Computed values

Task: estimate the r²SCAN+rVV10 result for a surface O atom (bonded to Si, and to Mo of the adsorbate; accepting an H bond from O; 0.7 Å below the adsorbate-free surface's top heavy atom) beside reacted Mo(NtBu)2(NMe2)2 (turned into C12H31MoN4 (with H from the slab, on O)) on OH-terminated amorphous SiO2 (4.1 OH nm⁻²) (surface coverage 0.34 nm⁻²) (remark: one small patch, and a learned potential made the glass; the surface is metastable, as it has a lower form; other products may be lower).
Answer: bond distance R(O–Si) 1.60 angstrom, r(O_surf–Mo_ads) 2.08 angstrom and H···A contact length of the accepted hydrogen bond (D = O) 1.91 angstrom